DFT results

Crystal & Case & Method & Remark & Result \\
\hline
ClF3 adsorbed on Ru(0001), with a quarter layer of O in hcp hollows (2×2) & coverage 0.99 per nm², intact & r2SCAN+rVV10 & partly dissociated, with a bond stretched by over 18%; at best metastable, as a reacted form is lower in r2SCAN+rVV10 & shortest bond from adsorbate F to surface Ru 2.05 Å; largest change in Cl-F bond length on adsorption 0.439 Å \\
fluorine adatom on the clean RuO$_{2}$ (110) surface & adsorbate surface density 0.85 × 10¹⁸ m⁻² & r2SCAN+rVV10 & the slab's magnetism is unchecked; the slab's magnetism is probably much exaggerated & shortest bond from adsorbate F to surface Ru 1.87 Å \\
CF$_{3}$ on an initially clean (110) surface of RuAl & non-dissociative adsorption, θ = 1.00 nm⁻² & r2SCAN+rVV10 & at best metastable, as a reacted form is lower in r2SCAN+rVV10 & shortest bond from adsorbate F to surface Ru 2.37 Å; shortest bond from adsorbate C to surface Ru 2.08 Å; largest change in C-F bond length on adsorption 0.129 Å \\